[DFT (r2SCAN)] Ca3FeN3 (P6_3/m), neutral vacancy on the nitrogen sublattice (V_N), relative to the pure elements, supercell of 28 atoms: ΔEf = 2.55 eV
[hybrid DFT (HSE06)] AlGaScZn (Pmmm), neutral vacancy on the scandium sublattice (V_Sc), relative to the pure elements, supercell of 32 atoms (remark: doubtful: it includes the strain energy of another functional's geometry): ΔEf = 2.79 eV
[optB86b-vdW] Al2Hf2Pt (P4/mbm), neutral native platinum interstitial (Pt_i), relative to the pure elements, supercell of 40 atoms (remark: doubtful: it includes the strain energy of another functional's geometry): ΔEf = -1.60 eV
[DFT (r2SCAN)] Fe4MnTi (F-43m), neutral vacancy on the iron sublattice (V_Fe), relative to the pure elements, supercell of 24 atoms (remark: doubtful): ΔEf = 2.11 eV
[PET-OMat-S (machine-learned potential)] Cu2MgZn4 (I4/mmm), neutral vacancy on the zinc sublattice (V_Zn), relative to the pure elements, supercell of 28 atoms: ΔEf = 0.43 eV
[DFT (LDA)] ClSbTe (P3m1), neutral native tellurium interstitial (Te_i), relative to the pure elements, supercell of 27 atoms (remark: doubtful: it includes the strain energy of another functional's geometry): ΔEf = 1.51 eV
[DFT (r2SCAN)] O13Rb2Ti6 (C2/m), neutral native oxygen interstitial (O_i), relative to the pure elements, supercell of 42 atoms: ΔEf = 0.98 eV
[hybrid DFT (HSE06)] Al4La2MgZn3 (P-4m2), neutral vacancy on the aluminum sublattice (V_Al) (site 3 of 3), relative to the pure elements, supercell of 30 atoms (remark: doubtful: it includes the strain energy of another functional's geometry): ΔEf = 0.99 eV
[DFT (PBEsol)] In6AlAs2Sb5 (Cm), neutral In-on-Sb antisite (site 1 of 5), 42-atom cell, from the pure elements (remark: doubtful: it relaxed to a cell whose proportions differ from the given one's by over 8%): ΔEf = 1.39 eV
[DFT (r2SCAN)] InN7Sc6 (R-3), neutral vacancy on the scandium sublattice (V_Sc), relative to the pure elements, supercell of 28 atoms: ΔEf = 9.96 eV
[DFT (r2SCAN)] CrSi2 (Fddd), neutral vacancy on the chromium sublattice (V_Cr), silicon-rich, 36 atoms/cell: ΔEf = 2.19 eV
[DFT (PBEsol)] Ge6HfTiW (P2), neutral vacancy on the germanium sublattice (V_Ge) (next to 5 Ge, 1 Hf, 1 Ti and 3 W), relative to the pure elements, supercell of 36 atoms: ΔEf = 1.71 eV
[DFT (LDA)] Br3I2Tl5 (C2/m), neutral vacancy on the thallium sublattice (V_Tl) (next to 4 Br, 2 I and 1 Tl), relative to the pure elements, supercell of 30 atoms (remark: doubtful: it includes the strain energy of another functional's geometry): ΔEf = 1.78 eV
[HSE06+D3(BJ)] Pt2S3Se3Ta (P3m1), neutral vacancy on the sulfur sublattice (V_S) (site 2 of 3), relative to the pure elements, supercell of 36 atoms (remark: doubtful: it includes the strain energy of another functional's geometry): ΔEf = 2.55 eV
[rVV10] LaGeI (P-3m1), neutral O interstitial, 24-atom cell, from the pure elements: ΔEf = -4.36 eV
[optPBE-vdW] C2Ge3Si4Sn (Cm), neutral native carbon interstitial (C_i), relative to the pure elements, supercell of 30 atoms (remark: doubtful: it includes the strain energy of another functional's geometry): ΔEf = 1.12 eV
[DFT (r2SCAN)] Nb6PtGe (Pm-3), neutral Pt vacancy, 32-atom cell, from the pure elements: ΔEf = 4.64 eV
[DFT (LDA)] In2PSb (P3m1), neutral Sb vacancy (site 2 of 3), 36-atom cell, from the pure elements (remark: doubtful: it includes the strain energy of another functional's geometry): ΔEf = 1.96 eV
[rVV10] Sn5S8Se2 (P-3m1), neutral S-on-Se antisite, 45-atom cell, from the pure elements: ΔEf = -0.37 eV
[vdW-DF-cx] Ba3O9PbTi2 (P-3m1), neutral native lead interstitial (Pb_i), relative to the pure elements, supercell of 30 atoms (remark: doubtful: it includes the strain energy of another functional's geometry): ΔEf = 6.30 eV
[BEEF-vdW] B4Co3Fe4Ni (Amm2), neutral vacancy on the iron sublattice (V_Fe) (site 2 of 3), relative to the pure elements, supercell of 36 atoms (remark: doubtful: it includes the strain energy of another functional's geometry): ΔEf = 2.04 eV
[DFT (LDA)] BaCaRh2Ge2 (P4mm), neutral Rh-on-Ge antisite (site 1 of 2), 24-atom cell, from the pure elements (remark: doubtful: it includes the strain energy of another functional's geometry): ΔEf = 2.12 eV
[DFT (r2SCAN)] In2Ga3PSb4 (Cm), neutral Ga vacancy (next to 3 P and 1 Sb), 30-atom cell, from the pure elements (remark: doubtful): ΔEf = 2.57 eV
[DFT (r2SCAN)] O6Ra2SnZr (Fm-3m), neutral vacancy on the zirconium sublattice (V_Zr), relative to the pure elements, supercell of 40 atoms: ΔEf = 17.46 eV